{"formula": "Ge1 Se2 Sn1", "case": "freestanding sheet, +2% uniaxial strain along a shortest lattice vector, other dimensions held", "xc": "LDA", "remark": "doubtful: the k-points may have missed a band edge, or a crossing of bands", "ionisation energy [eV]": 4.89}
{"formula": "Bi2 Se2 Te1", "case": "freestanding sheet, -2% biaxial strain in its plane", "xc": "LDA", "ionisation energy [eV]": 5.97}
{"formula": "Cd1 Mg3 O4", "case": "freestanding sheet", "xc": "HSE06", "remark": "doubtful", "ionisation energy [eV]": 5.77}
{"formula": "Cd1 Mo1 O6 S1", "case": "freestanding sheet", "xc": "LDA", "ionisation energy [eV]": 8.92}
{"formula": "In6 S1 Se4 Te1", "case": "freestanding sheet, +3.2% uniaxial strain in its plane, at right angles to a shortest lattice vector", "xc": "PBE+rVV10L", "remark": "doubtful", "ionisation energy [eV]": 5.77}
{"formula": "Mo2 S3 Se1", "case": "freestanding sheet", "xc": "PBE", "remark": "doubtful", "ionisation energy [eV]": 5.96}
{"formula": "PbSnNF", "case": "sheet, -2.4% biaxial strain in its plane", "xc": "PBEsol", "remark": "doubtful", "ionisation energy [eV]": 5.25}
{"formula": "S1 Se1 Ti1", "case": "freestanding sheet", "xc": "SCAN", "ionisation energy [eV]": 6.70}